DFT results

r2SCAN hyperfine tensors run on NV defect (q = −1) in 3C-SiC with strain components of +2%, +2% and +2% and isotopic fractions of 3% carbon-13 and 4.7% silicon-29 finished: number of nuclear memories per center = 1.11
DD-r2SCANH with spin-orbit coupling run on monoclinic YO(OH) finished: calculated VBM–CBM gap = 7.2 eV
VASP (PBEsol) run on phosphorus-doped ZnTe containing 10 mol% CdTe, with a dopant concentration of 10^20 cm⁻³, after growth in 10^−1 bar of hydrogen at 650 °C and anion share 0.4 followed by annealing at 400 °C finished: log₁₀ of the valence-band hole concentration in cm⁻³ = 20.00, acceptor level measured from the valence-band edge = 0.0452 eV, log10 of the compensating charge density in cm⁻³ = 13.46, dopant supersaturation = 0.165 eV
r2SCAN+rVV10 run on Cu2ZrBr6 (C2) finished: atomic volume = 26 Å³/atom
PBE run on C14 Laves phase ScTc2 (P63/mmc) finished: net magnetic moment μ = 0.0 Bohr magnetons per atom
r²SCAN run on Y5Ni2Pb (Pmmn) finished: atomic volume = 26 Å³/atom
r²SCAN run on Rb3Cd2Br2F5 (I4/mmm) finished: self-trapping energy of the hole polaron = 0.72 eV, hole polaron level above the VBM = 2.32 eV
r²SCAN run on LuSF (R-3m) finished: E_f = -3.2 eV per atom